Calculated properties

With r2SCAN, we obtain for the point defect Y_Hf in t-HfO2 a distance of the Y atom from the lattice site, charge +1 of 0.10 angstrom.